Calculated properties

* FePd (100)/CuAlS<sub>2</sub> (110) junction: r2SCAN+rVV10 closest atomic contact across the interface 2.25 Å, interface dipole potential step ΔV -0.935 eV
* W(110) on Sc2Si2O7(111) (thortveitite structure): r2SCAN+rVV10 (remark: this method failed a lab check: a work of adhesion's change between two substrates) separation work 1.54 J m-2, W<sub>adh</sub> (upper limit 2 × metal surface energy) 1.54 J m-2, contact angle 127 degrees
* Pt (111)/ZnWO<sub>4</sub> (010) Schottky contact: r2SCAN+rVV10 with HSE06 band edges (remark: this method failed a lab check: a barrier's change between two metals on one substrate) E<sub>c</sub> − E<sub>F</sub> at the interface 1.19 eV, E<sub>F</sub> − E<sub>v</sub> at the interface 3.16 eV
* BeO (11-20)/KO (111) junction: r2SCAN+rVV10 with HSE06 band edges band offset VBM(BeO) − VBM(KO) -4.92 eV, band offset CBM(BeO) − CBM(KO) 0.439 eV